DFT results

Mg₂NBr (space group R3̄m) by GLLB-SC → electron band mass 0.25 mₑ
SrAlGaGe₂O₈ (space group P3) by AK13 → electron band mass 0.64 mₑ
cesium magnesium antimonide (CsMgSb) (space group P4/nmm) by DFT (PBEsol) → electron band mass 0.29 mₑ
strontium tin telluride (Sr₄SnTe₅) (space group R3̄m) by BLYP → electron band mass 0.29 mₑ
Cs₆OTe₂ (space group P3̄m1) by DFT (PBEsol) → electron band mass 0.29 mₑ
lithium niobate-type magnesium metatitanate by TPSS → electron band mass 1.82 mₑ
barium thallium indium phosphide (Ba₄Tl₃InP₄) (space group Cm) by optPBE-vdW (remark: doubtful) → electron band mass 0.51 mₑ
Ra₂YSbO₆ (space group Fm3̄m) by DFT (LDA) → electron band mass 0.36 mₑ
KNaGe₂H₆ (space group Pm) by PBEsol+D3(BJ) → electron band mass 0.37 mₑ
barium hafnium sulfide (BaHfS₃) (space group C2/m) by DFT (r2SCAN) → electron band mass 0.32 mₑ
ScAlPAs (space group Cc) by rev-vdW-DF2 → electron band mass 1.71 mₑ
strontium tin sulfide (Sr₄SnS₅) (space group I4/mmm) by WC → electron band mass 0.17 mₑ